First-principles data

Formula  Symmetry  Functional  Remark  Result  experiment
CuSrO2  Cmmm, no. 65  HSE06  doubtful  calculated band gap 0.92 eV  CuSrO2 (phase not stated): optical gap 1.8 eV (charge-transfer gap)
Sn3SbO4F3  R3, no. 146  PBEsol  -  calculated band gap 2.19 eV  -
CuOsSc2  P4/mmm, no. 123  PET-OMat-S (machine-learned potential)  -  volume 17.1 Å³ per atom  -
C18H10F2N2Se4  P-1, no. 2  HSE06+D3(BJ)  doubtful: the k-mesh, or the interpolation on it, may be too coarse  calculated band gap 0.00 eV  -